{"formula": "H in place of one Mo atom 3.1 Å below the Si-terminated tetragonal MoSi2(112) surface", "case": "H sits at the side of the vacancy, whose formation is included", "xc": "r2SCAN+rVV10 on rescaled rev-vdW-DF2 geometries", "remark": "the same calculation in rev-vdW-DF2 missed its lab check on pure metals", "substitution energy (H taken from gaseous ½ H2, Mo returned to solid Mo) [eV]": 3.65, "segregation energy (from the like site 5.0 Å deep, negative if this site is favored) [eV]": -0.63}
{"formula": "Ni in place of one Cu atom 3.5 Å below the Al-terminated θ-CuAl2(001) surface", "xc": "r2SCAN+rVV10 on rescaled rev-vdW-DF2 geometries", "remark": "the same calculation in rev-vdW-DF2 missed its lab check on pure metals", "substitution energy (Ni taken from ferromagnetic solid Ni, Cu returned to solid Cu) [eV]": -1.02}
{"formula": "substitutional Ru at the Si site 4.4 Å below the Co/Si-terminated CoSi(100) surface", "xc": "RPBE on rescaled rev-vdW-DF2 geometries", "remark": "the same calculation in rev-vdW-DF2 missed its lab check on pure metals; the clean slab may be magnetic", "substitution energy (Ru taken from solid Ru, Si returned to solid Si) [eV]": 2.62}
{"formula": "Al/Sc-terminated Al3Sc(111) with one Al atom 4.9 Å below the surface replaced by Zn", "xc": "RPBE on rescaled rev-vdW-DF2 geometries", "remark": "the same calculation in rev-vdW-DF2 missed its lab check on pure metals", "substitution energy (Zn taken from solid Zn, Al returned to solid Al) [eV]": 0.15}
{"formula": "Al-substituted ScSi(010) (Sc-terminated, one Sc → Al, site depth 2.6 Å)", "case": "axes c < a < b", "xc": "rev-vdW-DF2", "remark": "this method missed its lab check on pure metals", "substitution energy (Al taken from solid Al, Sc returned to solid Sc) [eV]": 2.45}
{"formula": "Ti in place of one Nb atom 4.6 Å below the Nb(110) surface", "xc": "rev-vdW-DF2", "remark": "this method missed its lab check on pure metals", "substitution energy (Ti taken from solid Ti, Nb returned to solid Nb) [eV]": 0.06}
{"formula": "Mg on Ta's site in amorphous Ta50N32O18", "case": "mean over sites", "xc": "PBEsol on r2SCAN geometries", "remark": "not checked against measurements; a learned potential made the glass", "substitution energy (against bulk Mg and bulk Ta) [eV]": 0.36}
{"formula": "Ag in place of one Ti atom 1.0 Å below the Si-terminated C54-TiSi2(111) surface", "case": "axes a < b < c", "xc": "RPBE on rescaled rev-vdW-DF2 geometries", "remark": "the same calculation in rev-vdW-DF2 missed its lab check on pure metals; the clean surface is partly reconstructed", "substitution energy (Ag taken from solid Ag, Ti returned to solid Ti) [eV]": 2.23, "segregation energy (from the like site 4.7 Å deep, negative if this site is favored) [eV]": -1.18}
{"formula": "silver substituting for a single rhodium atom 0.5 Å beneath the silicon-terminated (011) surface of RhSi in the MnP structure", "case": "axes b < a < c", "xc": "RPBE on rescaled rev-vdW-DF2 geometries", "remark": "the same calculation in rev-vdW-DF2 missed its lab check on pure metals", "substitution energy (Ag taken from solid Ag, Rh returned to solid Rh) [eV]": 1.69, "segregation energy (from the like site 3.3 Å deep, negative if this site is favored) [eV]": -0.44}
{"formula": "Sn in place of one Rh atom 2.3 Å below the Al/Rh-terminated RhAl(110) surface", "xc": "RPBE on rescaled rev-vdW-DF2 geometries", "remark": "the same calculation in rev-vdW-DF2 missed its lab check on pure metals; metastable, as a structure with a displaced host atom lies over 1 eV lower", "substitution energy (Sn taken from solid α-Sn, Rh returned to solid Rh) [eV]": 3.45, "segregation energy (from the like site 4.3 Å deep, negative if this site is favored) [eV]": -0.98}
{"formula": "Ru/Si-terminated RuSi(110) (CsCl structure) with one Si atom at a depth of 4.2 Å replaced by Cu", "xc": "BEEF-vdW on rescaled rev-vdW-DF2 geometries", "remark": "the same calculation in rev-vdW-DF2 missed its lab check on pure metals", "substitution energy (Cu taken from solid Cu, Si returned to solid Si) [eV]": 1.34}
{"formula": "C in place of one Ru atom 3.9 Å below the stepped Ru(10-15) surface", "case": "C relaxes off the site", "xc": "rev-vdW-DF2", "remark": "this method missed its lab check on pure metals", "substitution energy (C taken from gaseous CH4 minus 2 H2, Ru returned to solid Ru) [eV]": 4.28}